Computed values

r2SCAN+rVV10 predicts that a neutral Sb interstitial in B4P3Sb in Amm2 (64-atom cell, from the pure elements) (remark: doubtful: a label or description may not fit the structure that was computed) has a defect formation energy of 7.1 eV.

r2SCAN predicts that the (100) surface of CeOs2Si2 in I4/mmm (4.2 Å film) has a surface energy per unit area of 2.3 J/m2.